Formula & Space group & System & Method & Electron work function [eV] \\
\hline
Pd1 Pt1 Si2 (100) surface & Pmn2$_1$ & 7.1 Å film & GGA-PBEsol & 4.82 \\
Ag1 Cu1 Zn2 (110) surface & P4/mmm & 4.3 Å film & WC & 4.41 \\